Simulation summary

PBEsol run on Sr2Zn7Al in P-4m2, #115 finished: density = 5.589 g/cc, mean nearest-neighbour (NN) spacing = 2.694 Å
r2SCAN run on Li3GaN2 in Ia-3, #206, (110) plane strained biaxially by -3%, remaining dimensions unchanged (remark: without LO-TO splitting) finished: highest Γ-point phonon frequency = 812 1/cm
r2SCAN run on V2MoGe in Ama2, on the lattice of V2MoSi finished: mean nearest-neighbour (NN) spacing = 2.432 Å, average distance from the Ge site to its 12 nearest neighbors = 2.656 Å
M06-SX run on CdHg3Te4 in Pmn2_1, #31, -1.5% biaxial strain parallel to (001) finished: calculated electronic band gap = 0.46 eV